Simulation summary

3C-SiC [F-43m], P substituting for C, 1 in 16 by PBEsol+D3 (remark: doubtful) => total magnetization of the cell 0.098 μ_B, largest on-site spin moment 0.002 μ_B